DFT results

- near-interface O vacancy with incorporated NH in model 2 of the a-SiO2/a-InGaZnO4 stack, at a depth of 0.5 Å in amorphous InGaZnO4 from interface 2: HISS (remark: one site in one model; the passivant doesn't stay bonded at the defect; not checked against measurements) NH binding energy (positive = bound) vs. the free radical, charge state +1 before and after 5.14 eV
- O vacancy with added NH near the a-Al2O3/a-InGaZnO4 interface, at a depth of 6.4 Å in amorphous InGaZnO4 from interface 1: HSE06 hybrid DFT (remark: one site in one model; the defect moves or rebonds away from this site; a lower structure may be missing; not checked against measurements) NH binding energy Eb (vs. free radical, EF at the a-InGaZnO4 CBM, positive = bound) 2.82 eV